{"formula": "(001)-oriented CrNb5Se8 surface", "sg": "Pm", "case": "slab: large", "xc": "RPBE", "adsorption energy of H by RPBE [eV]": -0.36, "adsorption energy of S by RPBE [eV]": -1.56, "adsorption energy of H less that of S by RPBE [eV]": 1.20}
{"formula": "α-thorium pyrophosphate", "xc": "r2SCAN", "shear modulus [GPa]": 30, "Young's modulus [GPa]": 83}
{"formula": "Fe2CoB3", "sg": "P-1", "xc": "r2SCAN", "largest atomic moment [μB]": 2.02, "magnetisation [T]": 1.09, "size of the spin polarisation at Fermi level [%]": 47, "lead of parallel spins over the best other order [meV per magnetic atom]": 12}
{"formula": "rock-salt barium polonide", "xc": "r2SCAN+rVV10", "volume [Å³/atom]": 46}
{"formula": "Zr7VFeNi7As8", "sg": "Pm", "xc": "PBEsol", "remark": "the magnetic order is undecided", "largest atomic moment [μB]": 0.82, "magnetisation [T]": 0.00, "size of the spin polarisation at Fermi level [%]": 0.00, "lead of parallel spins over the best other order [meV per magnetic atom]": -2}
{"formula": "Pt2Al", "sg": "Pnma", "case": "(001) surface", "xc": "r2SCAN", "surface energy [J/m2]": 1.8}
{"formula": "MgTa2O4", "sg": "Pnnm", "xc": "G0W0 with spin-orbit coupling", "theoretical band gap [eV]": 2.4}
{"formula": "OsAsP", "sg": "Pbca", "xc": "HSE06", "theoretical band gap [eV]": 0.0}
{"formula": "CsSc2S3", "sg": "P-3m1", "xc": "r2SCAN+rVV10", "bulk modulus [GPa]": 65}
{"formula": "Cu6CdAl8ThO24", "sg": "Pm-3", "case": "(110) surface", "xc": "r2SCAN", "remark": "may be polar", "surface energy [J/m2]": 1.6}
{"formula": "ordered K0.5Na0.5LaO2", "sg": "Pmma", "xc": "r2SCAN", "volume [Å³/atom]": 18}
{"formula": "Cs2NaBiBr6", "sg": "Fm-3m", "xc": "r2SCAN+rVV10", "depth of the self-trapped hole's level [eV]": 2.04, "hole self-trapping energy [eV]": 0.49}
{"formula": "Y4Pt7Ga6", "sg": "Im-3m", "xc": "r2SCAN", "net moment [μB/atom]": 0.0}
{"formula": "SmCoAl", "sg": "Pnma", "xc": "r2SCAN", "energy of formation [eV/atom]": -0.3}
{"formula": "PtAg2", "sg": "Cmcm", "xc": "r2SCAN+rVV10", "bulk modulus [GPa]": 157}
{"formula": "Al2O3", "sg": "C2/c", "case": "(010) surface", "xc": "PBEsol", "surface energy [J/m2]": 1.5, "expt.": "Al2O3 (phase not stated): mean surface energy 0.9 J/m²"}